Ba₂IrNbO₆ (Fm3̄m); r2SCAN with spin–orbit coupling; valence spin splitting 0.00 meV; valence spin splitting coefficient α 0.00 eV Å; conduction spin splitting 0.00 meV; conduction spin splitting coefficient α 0.00 eV Å
Na2(NH3)H2 (Cm); r2SCAN with spin–orbit coupling; valence spin splitting 0.00 meV; conduction spin splitting 1 meV
C₃H₉NOSi (P2₁/c); r2SCAN with spin–orbit coupling; valence spin splitting 0.00 meV; valence spin splitting coefficient α 0.00 eV Å; conduction spin splitting 0.00 meV; conduction spin splitting coefficient α 0.00 eV Å
K₃Na₅Cl₈ (R3̄m); r2SCAN with spin–orbit coupling; valence spin splitting 0.00 meV; valence spin splitting coefficient α 0.00 eV Å; conduction spin splitting 0.00 meV; conduction spin splitting coefficient α 0.00 eV Å
NaLi₂RhH₆ (P3̄m1); r2SCAN with spin–orbit coupling; valence spin splitting 0.00 meV; valence spin splitting coefficient α 0.00 eV Å; conduction spin splitting 0.00 meV; conduction spin splitting coefficient α 0.00 eV Å
perovskite barium hafnium sulfide; r2SCAN with spin–orbit coupling; valence spin splitting 0.00 meV; valence spin splitting coefficient α 0.00 eV Å; conduction spin splitting 0.00 meV; conduction spin splitting coefficient α 0.00 eV Å
C₄H₁₂N₄O₆ (C2/c); r2SCAN with spin–orbit coupling; valence spin splitting 0.00 meV; valence spin splitting coefficient α 0.00 eV Å; conduction spin splitting 0.00 meV; conduction spin splitting coefficient α 0.00 eV Å
BaNiO₂ (Cmcm); r2SCAN with spin–orbit coupling; valence spin splitting 0.00 meV; valence spin splitting coefficient α 0.00 eV Å; conduction spin splitting 0.00 meV; conduction spin splitting coefficient α 0.00 eV Å
RaBrCl (Pnma); r2SCAN with spin–orbit coupling; valence spin splitting 0.00 meV; valence spin splitting coefficient α 0.00 eV Å; conduction spin splitting 0.00 meV; conduction spin splitting coefficient α 0.00 eV Å
cesium fluorosulfate (P2₁/c); r2SCAN with spin–orbit coupling; valence spin splitting 0.00 meV; valence spin splitting coefficient α 0.00 eV Å; conduction spin splitting 0.00 meV; conduction spin splitting coefficient α 0.00 eV Å
ThHTeI (R3m); r2SCAN with spin–orbit coupling; valence spin splitting 290 meV; conduction spin splitting 0.00 meV
RbNa2LaBr6 (R3); r2SCAN with spin–orbit coupling; valence spin splitting 0.00 meV; conduction spin splitting 3 meV